crystal, functional, separation work [J m⁻²], Wad (capped at 2γ_metal) [J m⁻²], contact angle θ [deg], interlayer distance at the interface [Å]
Na(110) on N-ended TaN(11−21) (ε-TaN structure), r2SCAN+rVV10, 1.36, 0.53, 0, 1.13